Calculated properties

Within r2SCAN, an In atom (bonded to 6 O; 3.23 Å from the defect) at an O vacancy (charge +2; the missing O was bonded to 1 In and 2 Zn; nearest metals In at 2.2 Å, Zn at 2.3 Å, Zn at 2.5 Å, In at 3.2 Å and In at 3.7 Å) in amorphous oxide of In and Zn in the atomic ratio 5:1 (remark: such values missed their lab check, which had only other elements; a learned potential made the glass) is found to have a quadrupole coupling C_Q of ¹¹⁵In of -228 MHz and a field-gradient asymmetry η of 0.70.
An In atom (with a share of the trapped electrons; neighbours O at 2.05, 2.08 and 2.14 Å; nearest metal In at 2.78 Å; 5.04 Å from the defect) at interstitial H (charge -1; as a hydroxyl; nearest metals Zn at 2.4 Å, In at 2.5 Å, Zn at 2.8 Å, Zn at 2.8 Å and Zn at 2.9 Å) in amorphous oxide of In and Zn in the atomic ratio 2:1 was studied in HSE06 on r2SCAN geometries (remark: such values missed their lab check, which had only other elements; a learned potential made the glass; it may ionize in a larger cell; metals trap two of the electrons, and in HSE06 such forms are almost never as stable as charge +1; includes a lasting rearrangement of the glass), where its quadrupole coupling C_Q of ¹¹⁵In equals -214 MHz and its field-gradient asymmetry η equals 0.85.